When a Ti_W center in ordered ZrW0.5Mo1.5 (space group R-3m) (1 in every 4 substituted) is calculated with PET-MAD-S 1.6 (machine-learned potential), the substitution energy is -0.13 eV.
When a Ge_Sb center (site 1 of 2) in In6NPSb4 (space group Pmm2) (1 in every 8 substituted) is calculated with r²SCAN, the substitution energy is 0.77 eV.
We ran TM on Ge substituting for Mg in MgMoN2 (space group P63/mmc) (1 in 8) and found that its substitution energy is 4.30 eV.
When an Al_Sn center (site 2 of 2) in ordered Sn0.25Si0.25Ge0.5 (space group Pmc2_1) (1 in every 8 substituted) is calculated with BEEF-vdW (remark: doubtful: it includes the strain energy of another functional's geometry), the substitution energy is -0.20 eV.